MACE-MPA-0 (machine-learned potential) run on Ba2ZrTiO6 (space group P4mm), started as P4mm finished: volume per atom = 14 Å3/atom
GGA-PBE run on rhombohedral B6 Co12 Tb1 (space group R3̄m, rhombohedral) finished: volume per atom = 10 Å3/atom